Computed values

Co3 Ir1 (I4/mmm); DFT-r2SCAN; Co 3d electron count per atom (filled states) 7.7; centroid of the occupied Co 3d PDOS (EF = 0) -2.99 eV; Ir 5d electron count per atom (filled states) 8.1; centroid of the occupied Ir 5d PDOS (EF = 0) -3.51 eV
Ga1 Ir5 Ti4 (P4/mmm); DFT-r2SCAN (remark: metallic, and in good metals electrons carry most of the heat); bulk/shear modulus ratio 2.51; speed of longitudinal sound waves 5.20 km s⁻¹; transverse speed of sound 2.65 km s⁻¹; Debye velocity 2.97 km s⁻¹; Debye temp. 362 K; glass limit of κ_lat 0.98 W m-1 K-1
La2 Pd1 Sn3 (Cm); DFT-r2SCAN; stiffness coefficient c46 -10.9 GPa
Cd3 K2 P4 Sn1 (Cm); r2SCAN+rVV10; formation energy from the elements -0.37 eV/atom
Hf1 Pd1 (Cmcm); DFT-r2SCAN; ρλ along the worst axis 18.8 ×10⁻¹⁶ Ω m²
P1 Sb3 Sc8 Te4 (R3̄m); DFT-r2SCAN; electric field gradient (EFG) Vzz at antimony nuclei -0.44 ×10²¹ V/m²; asymmetry parameter of the electric field gradient at Sb 0.26; unsigned quadrupole coupling constant (QCC) of Sb 5.78 MHz; highest nuclear quadrupole resonance frequency of antimony 1.71 MHz; electric field gradient (EFG) Vzz at phosphorus nuclei 0.31 ×10²¹ V/m²; asymmetry parameter of the electric field gradient at P 0.00
Cr1 Mo4 Ta5 (P4/mmm); DFT-r2SCAN; free-carrier plasma frequency 6.72 eV; r.m.s. Fermi speed 6.44 ×10⁵ m/s; λ × ρ0 7.64 ×10⁻¹⁶ Ω m²; lowest plasma frequency ωp 5.77 eV; largest principal plasma frequency 7.14 eV; ρ0λ along the best axis 6.71 ×10⁻¹⁶ Ω m²
BaGaNpO6 (P312); DFT-r2SCAN; formation energy from the elements -2.61 eV/atom
Ru2 Ta2 Zr1 (Cmcm); DFT-r2SCAN; average volume of zirconium atoms by Bader partitioning 13.0 Å^3; average volume of tantalum atoms by Bader partitioning 15.8 Å^3; average volume of ruthenium atoms by Bader partitioning 19.7 Å^3
Eu1 Li1 Mo2 O8 (P2/c); DFT-r2SCAN; electric field gradient (EFG) Vzz at lithium nuclei -0.122 ×10²¹ V/m²; asymmetry parameter of the electric field gradient at Li 0.92; unsigned quadrupole coupling constant (QCC) of Li 0.118 MHz; highest nuclear quadrupole resonance frequency of lithium 0.067 MHz; electric field gradient (EFG) Vzz at molybdenum nuclei 13.9 ×10²¹ V/m²; asymmetry parameter of the electric field gradient at Mo 0.90
AlCrW2O8 (P2/c); r2SCAN+U; bulk/shear modulus ratio 2.15; speed of longitudinal sound waves 6.95 km s⁻¹; transverse speed of sound 3.72 km s⁻¹; Debye velocity 4.16 km s⁻¹; Debye temp. 570 K; glass limit of κ_lat 1.7 W m-1 K-1
LaBi2Sb (P4/mmm); r2SCAN+rVV10; g(EF) 0.59 per eV per atom
La1 O8 V2 Y1 (I4̄m2); DFT-r2SCAN; La 5d electron count per atom (filled states) 1.1; La 5d-band center vs. VBM (occupied states) -2.43 eV; La 4f electron count per atom (filled states) 0.2; La 4f-band center vs. VBM (occupied states) -1.46 eV; Y 4d electron count per atom (filled states) 1.1; Y 4d-band center vs. VBM (occupied states) -2.42 eV
C15 ScIr2 (Fd-3m); DFT-r2SCAN; real relative permittivity (n² − k²) at 633 nm -1.7; ε2 at 633 nm 54
Hf2FeRu (P4/mmm); DFT-r2SCAN; reflection dip wavelength λ_dip 580 nm; dip reflectance 47 %
Ag1 F6 Sb1 (Fm3̄m); DFT-r2SCAN; Ag 4d electron count per atom (filled states) 9.9; Ag 4d-band center vs. VBM (occupied states) -0.55 eV; Sb 5s electron count per atom (filled states) 0.6; Sb 5s-band center vs. VBM (occupied states) -9.61 eV; Sb 5p electron count per atom (filled states) 0.8; Sb 5p-band center vs. VBM (occupied states) -6.39 eV